Relaxed structures from a DFT study of a neutral Bi atom on Si's site in H-covered Si(001)-2×1, strained by +3.0% in its plane

They can include metastable forms and reference structures, such as a clean host or a free molecule. Learned potentials proposed many of the starting structures, and made any amorphous part.

A slab (BiH48Si223, net moment 1 μB), relaxed in r2SCAN+rVV10 with the first 64 atoms held:
272
Lattice="15.836 0 0 0 15.836 0 0 0 32.5" pbc="T T F"
H 1.154 1.98 6
H 2.805 1.98 6
H 5.113 1.98 6
H 6.764 1.98 6
H 9.072 1.98 6
H 10.723 1.98 6
H 13.031 1.98 6
H 14.682 1.98 6
H 1.154 5.939 6
H 2.805 5.939 6
H 5.113 5.939 6
H 6.764 5.939 6
H 9.072 5.939 6
H 10.723 5.939 6
H 13.031 5.939 6
H 14.682 5.939 6
H 1.154 9.898 6
H 2.805 9.898 6
H 5.113 9.898 6
H 6.764 9.898 6
H 9.072 9.898 6
H 10.723 9.898 6
H 13.031 9.898 6
H 14.682 9.898 6
H 1.154 13.857 6
H 2.805 13.857 6
H 5.113 13.857 6
H 6.764 13.857 6
H 9.072 13.857 6
H 10.723 13.857 6
H 13.031 13.857 6
H 14.682 13.857 6
Si 0 1.98 6.942
Si 3.959 1.98 6.942
Si 7.918 1.98 6.942
Si 11.877 1.98 6.942
Si 0 5.939 6.942
Si 3.959 5.939 6.942
Si 7.918 5.939 6.942
Si 11.877 5.939 6.942
Si 0 9.898 6.942
Si 3.959 9.898 6.942
Si 7.918 9.898 6.942
Si 11.877 9.898 6.942
Si 0 13.857 6.942
Si 3.959 13.857 6.942
Si 7.918 13.857 6.942
Si 11.877 13.857 6.942
Si 0 0 8.273
Si 3.959 0 8.273
Si 7.918 0 8.273
Si 11.877 0 8.273
Si 0 3.959 8.273
Si 3.959 3.959 8.273
Si 7.918 3.959 8.273
Si 11.877 3.959 8.273
Si 0 7.918 8.273
Si 3.959 7.918 8.273
Si 7.918 7.918 8.273
Si 11.877 7.918 8.273
Si 0 11.877 8.273
Si 3.959 11.877 8.273
Si 7.918 11.877 8.273
Si 11.877 11.877 8.273
Si 1.979 0 9.598
Si 5.939 0 9.604
Si 9.897 0 9.597
Si 13.856 0 9.604
Si 1.98 3.959 9.597
Si 5.939 3.959 9.604
Si 9.897 3.959 9.597
Si 13.856 3.96 9.604
Si 1.98 7.918 9.597
Si 5.939 7.918 9.604
Si 9.897 7.918 9.597
Si 13.856 7.918 9.604
Si 1.98 11.877 9.597
Si 5.939 11.877 9.604
Si 9.897 11.877 9.597
Si 13.856 11.877 9.604
Si 1.98 1.98 10.922
Si 5.939 1.98 10.934
Si 9.897 1.98 10.922
Si 13.856 1.98 10.934
Si 1.98 5.939 10.922
Si 5.939 5.939 10.934
Si 9.897 5.939 10.922
Si 13.856 5.939 10.934
Si 1.98 9.897 10.922
Si 5.939 9.897 10.934
Si 9.897 9.897 10.922
Si 13.856 9.897 10.934
Si 1.979 13.856 10.923
Si 5.939 13.856 10.934
Si 9.897 13.856 10.922
Si 13.856 13.856 10.934
Si 0.007 1.981 12.255
Si 3.953 1.98 12.255
Si 7.926 1.98 12.256
Si 11.869 1.981 12.256
Si 0.007 5.939 12.255
Si 3.952 5.939 12.255
Si 7.926 5.939 12.256
Si 11.869 5.939 12.256
Si 0.007 9.896 12.255
Si 3.952 9.897 12.255
Si 7.926 9.897 12.256
Si 11.869 9.897 12.256
Si 0.007 13.855 12.255
Si 3.953 13.856 12.256
Si 7.926 13.856 12.256
Si 11.869 13.856 12.256
Si 0.009 0 13.579
Si 3.951 0 13.582
Si 7.93 0 13.582
Si 11.866 0 13.582
Si 0.01 3.961 13.583
Si 3.949 3.96 13.583
Si 7.929 3.96 13.584
Si 11.866 3.961 13.584
Si 0.01 7.918 13.584
Si 3.949 7.918 13.584
Si 7.929 7.918 13.584
Si 11.866 7.918 13.584
Si 0.01 11.874 13.583
Si 3.949 11.876 13.583
Si 7.929 11.876 13.584
Si 11.866 11.876 13.584
Si 1.979 0 14.925
Si 5.941 0 14.886
Si 9.898 0 14.932
Si 13.856 0 14.883
Si 1.98 3.961 14.932
Si 5.939 3.96 14.886
Si 9.897 3.96 14.935
Si 13.855 3.962 14.886
Si 1.979 7.918 14.933
Si 5.939 7.918 14.887
Si 9.897 7.918 14.935
Si 13.855 7.918 14.887
Si 1.98 11.875 14.932
Si 5.939 11.876 14.886
Si 9.897 11.876 14.935
Si 13.856 11.874 14.886
Si 5.94 1.981 16.202
Si 13.857 1.981 16.198
Si 5.938 5.94 16.205
Si 13.855 5.941 16.206
Si 5.938 9.897 16.205
Si 13.855 9.895 16.207
Si 5.94 13.856 16.202
Si 13.858 13.856 16.198
Si 1.978 1.978 16.263
Si 9.898 1.979 16.27
Si 1.979 5.94 16.272
Si 9.898 5.94 16.275
Si 1.979 9.896 16.272
Si 9.898 9.896 16.276
Si 1.979 13.858 16.263
Si 9.899 13.857 16.27
Si 3.993 1.975 17.551
Si 7.883 1.98 17.561
Si 11.916 1.978 17.557
Si 15.8 1.978 17.554
Si 3.996 5.939 17.562
Si 7.881 5.938 17.564
Si 11.912 5.941 17.568
Si 15.799 5.939 17.561
Si 3.996 9.897 17.563
Si 7.88 9.898 17.564
Si 11.912 9.895 17.568
Si 15.799 9.897 17.561
Si 3.993 13.862 17.551
Si 7.884 13.856 17.561
Si 11.917 13.857 17.557
Si 15.801 13.859 17.554
Si 4.006 0 18.882
Si 7.869 0 18.887
Si 11.934 0 18.881
Si 15.789 0 18.883
Si 3.998 3.952 18.877
Si 7.87 3.96 18.891
Si 11.935 3.956 18.886
Si 15.789 3.955 18.88
Si 4.005 7.918 18.893
Si 7.864 7.918 18.891
Si 11.922 7.918 18.903
Si 15.784 7.918 18.889
Si 3.998 11.885 18.877
Si 7.87 11.876 18.891
Si 11.934 11.88 18.886
Si 15.789 11.881 18.881
Si 1.98 0 20.099
Si 9.905 0 20.088
Si 1.977 3.954 20.098
Si 9.904 3.953 20.101
Si 1.976 7.918 20.105
Si 9.886 7.918 20.116
Si 1.976 11.883 20.098
Si 9.904 11.883 20.101
Si 5.934 0 20.312
Si 13.861 0 20.314
Si 5.929 3.938 20.301
Si 13.866 3.946 20.31
Si 5.939 7.917 20.324
Si 13.855 7.918 20.326
Si 5.929 11.896 20.301
Si 13.865 11.889 20.31
Si 1.979 1.977 21.38
Si 9.906 1.971 21.372
Si 1.973 5.934 21.377
Si 9.908 5.932 21.384
Si 1.973 9.902 21.377
Si 9.907 9.904 21.384
Si 1.979 13.859 21.38
Si 9.906 13.865 21.372
Si 5.931 1.971 21.688
Si 13.865 1.974 21.686
Si 5.891 5.914 21.665
Si 13.874 5.923 21.676
Si 5.89 9.921 21.664
Si 13.874 9.912 21.676
Si 5.931 13.864 21.688
Si 13.865 13.862 21.686
Si 8.008 5.704 22.788
Si 8.007 10.133 22.787
Si 8.053 13.903 22.85
Si 8.054 1.933 22.85
Si 0.135 1.976 22.873
Si 3.822 1.975 22.875
Si 11.753 1.966 22.862
Si 0.136 5.932 22.876
Si 3.806 5.929 22.881
Si 11.769 5.902 22.867
Si 0.136 9.904 22.876
Si 3.806 9.906 22.88
Si 11.768 9.934 22.867
Si 0.136 13.86 22.873
Si 3.822 13.86 22.875
Si 11.753 13.87 22.862
Si 8.7 0 24.044
Si 11.114 0 24.045
Si 11.117 3.93 24.049
Si 0.764 7.918 24.042
Si 3.184 7.918 24.044
Si 11.117 11.906 24.049
Si 0.77 0 24.05
Si 3.187 -0.001 24.051
Si 3.183 3.949 24.053
Si 8.704 3.853 24.056
Si 0.766 3.952 24.05
Si 11.39 7.918 24.055
Si 0.766 11.883 24.05
Si 3.183 11.887 24.053
Si 8.703 11.983 24.056
Bi 8.664 7.918 24.185
H 8.188 0 25.447
H 8.17 3.915 25.449
H 8.169 11.921 25.449
H 0.274 0 25.46
H 3.684 0 25.46
H 11.614 0 25.453
H 11.608 3.941 25.46
H 0.269 3.955 25.459
H 3.68 3.955 25.462
H 0.276 7.918 25.455
H 3.68 7.918 25.454
H 11.872 7.918 25.467
H 0.27 11.881 25.46
H 3.681 11.88 25.462
H 11.607 11.895 25.46
H 8.156 7.918 25.903

A slab (BiH48Si223, net moment 1 μB), relaxed in r2SCAN+rVV10 with the first 64 atoms held:
272
Lattice="15.836 0 0 0 15.836 0 0 0 32.5" pbc="T T F"
H 1.154 1.98 6
H 2.805 1.98 6
H 5.113 1.98 6
H 6.764 1.98 6
H 9.072 1.98 6
H 10.723 1.98 6
H 13.031 1.98 6
H 14.682 1.98 6
H 1.154 5.939 6
H 2.805 5.939 6
H 5.113 5.939 6
H 6.764 5.939 6
H 9.072 5.939 6
H 10.723 5.939 6
H 13.031 5.939 6
H 14.682 5.939 6
H 1.154 9.898 6
H 2.805 9.898 6
H 5.113 9.898 6
H 6.764 9.898 6
H 9.072 9.898 6
H 10.723 9.898 6
H 13.031 9.898 6
H 14.682 9.898 6
H 1.154 13.857 6
H 2.805 13.857 6
H 5.113 13.857 6
H 6.764 13.857 6
H 9.072 13.857 6
H 10.723 13.857 6
H 13.031 13.857 6
H 14.682 13.857 6
Si 0 1.98 6.942
Si 3.959 1.98 6.942
Si 7.918 1.98 6.942
Si 11.877 1.98 6.942
Si 0 5.939 6.942
Si 3.959 5.939 6.942
Si 7.918 5.939 6.942
Si 11.877 5.939 6.942
Si 0 9.898 6.942
Si 3.959 9.898 6.942
Si 7.918 9.898 6.942
Si 11.877 9.898 6.942
Si 0 13.857 6.942
Si 3.959 13.857 6.942
Si 7.918 13.857 6.942
Si 11.877 13.857 6.942
Si 0 0 8.273
Si 3.959 0 8.273
Si 7.918 0 8.273
Si 11.877 0 8.273
Si 0 3.959 8.273
Si 3.959 3.959 8.273
Si 7.918 3.959 8.273
Si 11.877 3.959 8.273
Si 0 7.918 8.273
Si 3.959 7.918 8.273
Si 7.918 7.918 8.273
Si 11.877 7.918 8.273
Si 0 11.877 8.273
Si 3.959 11.877 8.273
Si 7.918 11.877 8.273
Si 11.877 11.877 8.273
Si 1.98 0 9.598
Si 5.939 0 9.604
Si 9.897 0 9.597
Si 13.856 0 9.604
Si 1.98 3.959 9.598
Si 5.939 3.959 9.604
Si 9.897 3.959 9.597
Si 13.856 3.959 9.604
Si 1.98 7.918 9.598
Si 5.939 7.918 9.604
Si 9.897 7.918 9.597
Si 13.856 7.918 9.604
Si 1.98 11.877 9.598
Si 5.939 11.877 9.604
Si 9.897 11.877 9.597
Si 13.856 11.877 9.604
Si 1.98 1.98 10.923
Si 5.94 1.98 10.934
Si 9.897 1.98 10.922
Si 13.856 1.98 10.935
Si 1.98 5.938 10.923
Si 5.939 5.938 10.934
Si 9.897 5.938 10.922
Si 13.856 5.939 10.934
Si 1.98 9.897 10.923
Si 5.94 9.897 10.934
Si 9.897 9.897 10.922
Si 13.856 9.897 10.935
Si 1.98 13.856 10.924
Si 5.939 13.856 10.934
Si 9.896 13.857 10.922
Si 13.854 13.857 10.933
Si 0.007 1.98 12.256
Si 3.954 1.98 12.256
Si 7.926 1.98 12.257
Si 11.869 1.98 12.257
Si 0.007 5.938 12.255
Si 3.953 5.939 12.256
Si 7.925 5.938 12.257
Si 11.869 5.939 12.256
Si 0.007 9.897 12.256
Si 3.954 9.897 12.256
Si 7.926 9.897 12.257
Si 11.869 9.897 12.257
Si 0.004 13.856 12.253
Si 3.954 13.857 12.257
Si 7.926 13.856 12.257
Si 11.867 13.857 12.256
Si 0.008 -0.001 13.582
Si 3.954 0.001 13.585
Si 7.93 0 13.585
Si 11.864 0.001 13.585
Si 0.009 3.96 13.584
Si 3.951 3.96 13.585
Si 7.928 3.959 13.586
Si 11.865 3.96 13.585
Si 0.009 7.917 13.584
Si 3.951 7.918 13.585
Si 7.929 7.917 13.586
Si 11.865 7.918 13.585
Si 0.007 11.878 13.582
Si 3.953 11.876 13.585
Si 7.929 11.876 13.585
Si 11.864 11.877 13.585
Si 5.943 0.001 14.893
Si 9.896 0.001 14.938
Si 13.854 0.001 14.887
Si 1.98 3.959 14.932
Si 5.94 3.959 14.891
Si 9.896 3.959 14.938
Si 13.854 3.961 14.889
Si 1.98 7.918 14.932
Si 5.94 7.918 14.891
Si 9.897 7.917 14.938
Si 13.855 7.916 14.889
Si 1.98 11.88 14.927
Si 5.942 11.876 14.893
Si 9.896 11.876 14.939
Si 13.853 11.876 14.887
Si 1.98 15.833 14.927
Si 5.941 1.981 16.211
Si 13.85 1.981 16.206
Si 5.94 5.939 16.211
Si 13.852 5.938 16.21
Si 5.941 9.896 16.211
Si 13.851 9.896 16.206
Si 5.947 13.857 16.211
Si 13.86 13.856 16.201
Si 1.974 1.975 16.261
Si 9.896 1.981 16.278
Si 1.98 5.939 16.271
Si 9.898 5.938 16.279
Si 1.975 9.902 16.261
Si 9.896 9.896 16.278
Si 1.99 13.856 16.268
Si 9.899 13.856 16.276
Si 3.986 1.967 17.554
Si 7.884 1.984 17.58
Si 11.909 1.984 17.573
Si 15.797 1.976 17.558
Si 3.996 5.939 17.569
Si 7.881 5.938 17.574
Si 11.91 5.938 17.577
Si 15.799 5.939 17.564
Si 3.986 9.911 17.553
Si 7.884 9.893 17.58
Si 11.91 9.893 17.573
Si 15.797 9.9 17.558
Si 4.006 13.856 17.57
Si 7.887 13.857 17.576
Si 11.919 13.856 17.56
Si 15.81 13.857 17.552
Si 4.018 0.001 18.898
Si 7.878 0.002 18.904
Si 3.988 3.943 18.877
Si 7.871 3.967 18.91
Si 11.916 3.963 18.91
Si 15.776 3.954 18.886
Si 3.987 7.934 18.877
Si 7.87 7.909 18.91
Si 11.915 7.914 18.91
Si 15.776 7.922 18.886
Si 4.019 11.877 18.897
Si 7.878 11.875 18.904
Si 11.937 11.879 18.887
Si 15.8 11.882 18.88
Si 11.937 15.834 18.887
Si 15.799 15.831 18.88
Si 1.965 3.951 20.102
Si 1.964 7.927 20.102
Si 1.988 11.88 20.106
Si 9.914 11.879 20.109
Si 1.987 15.834 20.106
Si 9.914 15.834 20.109
Si 9.892 3.964 20.152
Si 9.891 7.913 20.152
Si 5.949 0.001 20.34
Si 5.914 3.933 20.304
Si 13.854 3.96 20.331
Si 5.913 7.943 20.304
Si 13.853 7.918 20.331
Si 5.949 11.876 20.339
Si 13.875 11.888 20.308
Si 13.874 15.825 20.308
Si 1.986 1.975 21.39
Si 9.928 1.969 21.399
Si 1.909 5.938 21.368
Si 9.95 5.938 21.447
Si 1.985 9.902 21.39
Si 9.928 9.908 21.399
Si 1.99 13.857 21.391
Si 9.917 13.856 21.386
Si 5.703 5.938 21.559
Si 5.951 1.981 21.724
Si 13.882 1.961 21.676
Si 13.846 5.939 21.706
Si 5.951 9.895 21.724
Si 13.882 9.916 21.676
Si 5.949 13.856 21.707
Si 13.874 13.857 21.687
Si 8.095 1.904 22.892
Si 11.793 1.948 22.867
Si 0.139 1.97 22.876
Si 3.827 1.978 22.89
Si 0.102 5.939 22.889
Si 3.722 5.938 22.859
Si 11.771 5.938 22.947
Si 0.139 9.907 22.877
Si 3.826 9.899 22.89
Si 11.793 9.929 22.867
Si 8.094 9.973 22.892
Si 0.143 13.856 22.879
Si 3.835 13.856 22.887
Si 8.071 13.856 22.873
Si 11.769 13.856 22.871
Bi 7.906 5.938 23.219
Si 11.251 3.891 24.1
Si 0.746 3.953 24.055
Si 3.163 3.955 24.053
Si 0.747 7.924 24.055
Si 3.163 7.921 24.053
Si 11.251 7.986 24.1
Si 0.774 11.88 24.059
Si 3.192 11.879 24.064
Si 8.725 11.922 24.056
Si 11.139 11.89 24.052
Si 0.774 15.832 24.059
Si 3.192 15.833 24.064
Si 8.726 15.791 24.056
Si 11.14 15.822 24.052
Si 8.895 3.621 24.27
Si 8.894 8.255 24.269
H 3.686 0 25.473
H 0.249 3.947 25.464
H 11.834 3.882 25.476
H 3.675 3.994 25.456
H 0.249 7.93 25.464
H 3.675 7.882 25.456
H 11.833 7.995 25.476
H 0.275 11.88 25.467
H 3.686 11.877 25.473
H 8.218 11.903 25.461
H 11.643 11.887 25.458
H 0.275 15.834 25.467
H 8.219 15.81 25.461
H 11.644 15.826 25.458
H 8.411 3.596 25.681
H 8.41 8.28 25.68

A slab (BiH48Si223, net moment 1 μB), relaxed in r2SCAN+rVV10 with the first 64 atoms held:
272
Lattice="15.836 0 0 0 15.836 0 0 0 32.5" pbc="T T F"
H 1.154 1.98 6
H 2.805 1.98 6
H 5.113 1.98 6
H 6.764 1.98 6
H 9.072 1.98 6
H 10.723 1.98 6
H 13.031 1.98 6
H 14.682 1.98 6
H 1.154 5.939 6
H 2.805 5.939 6
H 5.113 5.939 6
H 6.764 5.939 6
H 9.072 5.939 6
H 10.723 5.939 6
H 13.031 5.939 6
H 14.682 5.939 6
H 1.154 9.898 6
H 2.805 9.898 6
H 5.113 9.898 6
H 6.764 9.898 6
H 9.072 9.898 6
H 10.723 9.898 6
H 13.031 9.898 6
H 14.682 9.898 6
H 1.154 13.857 6
H 2.805 13.857 6
H 5.113 13.857 6
H 6.764 13.857 6
H 9.072 13.857 6
H 10.723 13.857 6
H 13.031 13.857 6
H 14.682 13.857 6
Si 0 1.98 6.942
Si 3.959 1.98 6.942
Si 7.918 1.98 6.942
Si 11.877 1.98 6.942
Si 0 5.939 6.942
Si 3.959 5.939 6.942
Si 7.918 5.939 6.942
Si 11.877 5.939 6.942
Si 0 9.898 6.942
Si 3.959 9.898 6.942
Si 7.918 9.898 6.942
Si 11.877 9.898 6.942
Si 0 13.857 6.942
Si 3.959 13.857 6.942
Si 7.918 13.857 6.942
Si 11.877 13.857 6.942
Si 0 0 8.273
Si 3.959 0 8.273
Si 7.918 0 8.273
Si 11.877 0 8.273
Si 0 3.959 8.273
Si 3.959 3.959 8.273
Si 7.918 3.959 8.273
Si 11.877 3.959 8.273
Si 0 7.918 8.273
Si 3.959 7.918 8.273
Si 7.918 7.918 8.273
Si 11.877 7.918 8.273
Si 0 11.877 8.273
Si 3.959 11.877 8.273
Si 7.918 11.877 8.273
Si 11.877 11.877 8.273
Si 1.98 0 9.598
Si 5.939 0 9.604
Si 9.897 0 9.598
Si 13.857 0.001 9.603
Si 1.98 3.959 9.598
Si 5.938 3.959 9.604
Si 9.897 3.959 9.598
Si 13.857 3.959 9.604
Si 1.98 7.918 9.598
Si 5.939 7.918 9.604
Si 9.897 7.918 9.598
Si 13.856 7.918 9.604
Si 1.98 11.877 9.598
Si 5.938 11.877 9.604
Si 9.897 11.877 9.598
Si 13.856 11.876 9.603
Si 1.98 1.98 10.923
Si 5.939 1.98 10.934
Si 9.897 1.98 10.922
Si 13.857 1.981 10.935
Si 1.98 5.939 10.923
Si 5.939 5.939 10.935
Si 9.897 5.939 10.923
Si 13.857 5.939 10.935
Si 1.98 9.897 10.922
Si 5.938 9.897 10.934
Si 9.897 9.897 10.922
Si 13.856 9.897 10.935
Si 1.98 13.857 10.922
Si 5.938 13.856 10.933
Si 9.897 13.856 10.922
Si 13.856 13.857 10.929
Si 0.008 1.98 12.256
Si 3.952 1.98 12.256
Si 7.925 1.98 12.256
Si 11.87 1.98 12.256
Si 0.007 5.938 12.256
Si 3.952 5.939 12.257
Si 7.925 5.938 12.257
Si 11.87 5.939 12.256
Si 0.007 9.897 12.256
Si 3.952 9.897 12.256
Si 7.925 9.897 12.256
Si 11.869 9.897 12.256
Si 0.005 13.857 12.251
Si 3.952 13.857 12.255
Si 7.924 13.856 12.255
Si 11.872 13.856 12.251
Si 3.949 0 13.582
Si 7.927 -0.001 13.582
Si 0.01 3.96 13.585
Si 3.949 3.96 13.585
Si 7.929 3.959 13.585
Si 11.867 3.96 13.585
Si 0.01 7.917 13.585
Si 3.948 7.918 13.585
Si 7.928 7.917 13.585
Si 11.867 7.917 13.585
Si 0.008 11.879 13.579
Si 3.95 11.878 13.582
Si 7.928 11.877 13.582
Si 11.87 11.879 13.579
Si 0.007 15.834 13.579
Si 11.869 15.834 13.579
Si 5.938 -0.001 14.888
Si 13.856 0.001 14.886
Si 1.98 3.958 14.934
Si 5.939 3.958 14.888
Si 9.897 3.958 14.934
Si 13.857 3.96 14.888
Si 1.98 7.919 14.934
Si 5.938 7.919 14.888
Si 9.897 7.919 14.934
Si 13.856 7.917 14.888
Si 1.977 11.882 14.925
Si 5.939 11.878 14.888
Si 9.9 11.882 14.926
Si 13.857 11.876 14.886
Si 1.977 15.831 14.926
Si 9.9 15.831 14.926
Si 5.939 1.979 16.206
Si 13.857 1.98 16.205
Si 5.939 5.938 16.204
Si 13.857 5.939 16.207
Si 5.938 9.898 16.206
Si 13.856 9.897 16.205
Si 5.938 13.856 16.209
Si 13.857 13.857 16.202
Si 1.969 1.971 16.261
Si 9.908 1.971 16.262
Si 1.979 5.939 16.275
Si 9.898 5.938 16.275
Si 1.969 9.906 16.262
Si 9.908 9.906 16.261
Si 1.982 13.856 16.269
Si 9.895 13.857 16.269
Si 3.984 1.963 17.548
Si 7.893 1.964 17.548
Si 3.984 9.913 17.548
Si 7.893 9.914 17.548
Si 11.915 1.978 17.562
Si 15.799 1.978 17.562
Si 3.998 5.939 17.564
Si 7.879 5.938 17.564
Si 11.913 5.939 17.566
Si 15.801 5.938 17.566
Si 11.914 9.899 17.562
Si 15.798 9.899 17.562
Si 3.995 13.857 17.569
Si 7.882 13.856 17.569
Si 11.91 13.857 17.556
Si 15.803 13.856 17.556
Si 4.008 -0.001 18.899
Si 7.87 -0.001 18.899
Si 3.977 3.94 18.868
Si 7.899 3.94 18.868
Si 11.928 3.958 18.891
Si 15.785 3.958 18.891
Si 3.978 7.937 18.868
Si 7.9 7.937 18.868
Si 11.928 7.919 18.891
Si 15.785 7.919 18.891
Si 4.007 11.877 18.899
Si 7.869 11.878 18.899
Si 11.924 11.88 18.884
Si 15.788 11.88 18.884
Si 11.925 15.833 18.884
Si 15.789 15.833 18.884
Si 9.902 -0.001 20.108
Si 1.969 3.955 20.121
Si 9.907 3.955 20.121
Si 1.97 7.922 20.121
Si 9.908 7.922 20.121
Si 1.975 11.878 20.108
Si 9.9 11.879 20.107
Si 1.977 15.834 20.107
Si 5.939 3.749 20.207
Si 5.938 8.128 20.207
Si 13.856 3.954 20.32
Si 13.857 7.923 20.32
Si 5.938 11.896 20.336
Si 13.856 11.886 20.305
Si 5.939 15.817 20.336
Si 13.857 15.827 20.305
Si 1.967 1.974 21.395
Si 9.909 1.974 21.395
Si 1.916 5.938 21.399
Si 9.961 5.939 21.399
Si 1.968 9.902 21.395
Si 9.91 9.903 21.395
Si 1.977 13.856 21.387
Si 9.9 13.857 21.387
Si 5.939 1.929 21.734
Si 13.856 1.962 21.67
Si 13.857 5.939 21.687
Si 5.938 9.948 21.734
Si 13.857 9.915 21.67
Si 5.939 13.856 21.71
Si 13.856 13.856 21.684
Bi 5.938 5.938 21.784
Si 0.108 1.959 22.869
Si 3.801 1.975 22.899
Si 8.075 1.975 22.9
Si 11.769 1.958 22.869
Si 0.091 5.939 22.896
Si 11.786 5.938 22.896
Si 0.108 9.919 22.869
Si 3.802 9.901 22.9
Si 8.076 9.902 22.899
Si 11.769 9.918 22.869
Si 0.127 13.856 22.87
Si 3.818 13.856 22.882
Si 8.059 13.856 22.882
Si 11.75 13.857 22.87
Si 3.565 5.939 23.065
Si 8.312 5.938 23.066
Si 0.678 3.933 24.067
Si 3.086 3.894 24.143
Si 8.791 3.895 24.143
Si 11.2 3.932 24.067
Si 0.678 7.945 24.067
Si 11.199 7.944 24.067
Si 3.086 7.982 24.143
Si 8.791 7.982 24.143
Si 0.753 11.886 24.052
Si 3.171 11.887 24.061
Si 8.706 11.887 24.061
Si 11.124 11.886 24.052
Si 0.753 15.827 24.052
Si 3.171 15.826 24.061
Si 8.706 15.825 24.061
Si 11.124 15.826 24.052
H 0.144 3.929 25.463
H 11.733 3.929 25.463
H 0.144 7.948 25.463
H 11.733 7.948 25.463
H 0.252 11.884 25.46
H 3.663 11.885 25.472
H 8.214 11.884 25.472
H 11.625 11.884 25.46
H 0.252 15.829 25.459
H 3.663 15.829 25.471
H 8.214 15.829 25.472
H 11.625 15.829 25.46
H 3.574 3.886 25.554
H 8.304 3.886 25.554
H 3.574 7.991 25.554
H 8.303 7.991 25.554
